First-principles data

With r2SCAN ΔSCF on r2SCAN+rVV10 geometries, we obtain for a surface O atom (bonded to 2 H and Hf; donating an H bond to Cl; 0.1 Å above the adsorbate-free surface's top heavy atom) beside reacted GeCl4 (split into Cl3Ge (on Hf and O) and Cl (on Hf)) on hydroxylated monoclinic HfO2(-111), with 2.3 terminal OH and 2.3 bridging OH per nm² (coverage 0.76 per nm²) (remark: its lab check passed, but had no case like this; other products may be lower) a binding energy E$_{b}$ of the oxygen 1s level with respect to the vacuum level of the surface without adsorbates (calibrated to one measured line) of 538.79 eV, an O 1s chemical shift referenced to the substrate's own O 1s line of 3.59 eV, an O 1s XPS shift due to initial-state effects, measured from the substrate's own peak of 1.79 eV and a final-state (screening) contribution to the O 1s binding energy shift from the substrate line of 1.80 eV.

With DFT-PBEsol, we obtain for Sn-doped t-Hf$_{0.5}$Zr$_{0.5}$O$_{2}$ (P42/nmc, 6.25% Sn on cation sites) (epitaxially strained to the (111) plane of the polar phase at -2% biaxial strain, in its own lowest-energy orientation, single Hf$_{15}$Zr$_{15}$Sn$_{2}$O$_{64}$ SQS) (remark: not checked against measurements; the tetragonal cell is distorted, and is tetragonal only on average) a computed band gap (counting any defect levels) of 3.80 eV.

Calculations on the point defect Pt$_{\mathrm{Si}}$ in zinc-blende SiGe (an ordered alloy, charge +1, spin 1/2, about C3v symmetry, nucleus: Si with 4 Ge at 2.40 Å, 7.8 Å from the atom with the most spin, mean of 3 alike) with PBEsol on HSE06 geometries (remark: sensitive to the k-mesh) yield an integrated spin magnetization in the atom's Voronoi volume of 0.013 electrons.

With DFT-r2SCAN, we obtain for an O atom (bonded to 1 Ga and 3 Zn; 3.76 Å from the defect) at an O vacancy (charge +2; the missing O was bonded to 4 Zn; nearest metals Zn at 2.1 Å, Zn at 2.4 Å, Zn at 2.5 Å, Zn at 2.5 Å and Zn at 3.0 Å) in amorphous Ga-Zn oxide (Ga:Zn = 1:5) (remark: not checked against measurements; a learned potential made the glass; without the cell's charged background, about 0.2 eV higher per unit of positive charge; with the core hole its sign may differ) an O 1s binding energy shift without final-state effects, relative to the O average in the defect-free film of 0.11 eV and an O 1s binding energy shift without final-state effects, relative to the same atom in the absence of the defect of -0.35 eV.

Calculations on aluminum at the coherent Rh(111)//Ru(0001) interphase boundary (on the Rh site 1.1 Å from the interface, 1 solute atom per 0.75 nm², 1:1 surface cell match, 0° rotation, Ru strained by -0.6% and -0.6%) with DFT-r2SCAN (remark: not checked against measurements; an idealized interface, with no sites tried inside the Ru) yield a dopant or impurity segregation energy, bulk Rh substitutional site as zero (negative if trapped) of 0.44 eV.

With RPBE, we obtain for Zn at the Ru(0001)/N-terminated WC-type TaN(0001) coincidence interface (solute coverage 1 atom per 1.01 nm², 16:13 coincidence cell, 13.9° rotation, TaN strained 2.2% and 2.2%) (remark: the same calculation in r2SCAN missed its lab check; an idealized interface, with no sites tried inside the TaN; the fracture surfaces are metastable) a change in ideal work of separation per segregant atom, Rice-Wang thermodynamic model, segregant on the TaN fracture surface (negative if embrittling) of 0.44 eV.

With PBEsol on r2SCAN geometries, we obtain for Ge_Nb substitutional defect in amorphous Ni$_{60}$Nb$_{40}$ (averaged over sites) (remark: not checked against measurements; a learned potential made the glass; only 2 sites gave a value) a substitution energy with bulk Ge and bulk Nb as reference states of -0.29 eV.

With B2GP-PLYP-D3(BJ)//ωB97X-D3(BJ), we obtain for gaseous Ta(SH)3 (name: tris(sulfanyl)tantalum) (remark: not checked against measurements; a ground state's spin is unsure; the neutral has a lower form; this method's vertical and adiabatic electronic energies are in an impossible order, so at least one is poor) an adiabatic electron affinity (rearranged anion) of 3.37 eV.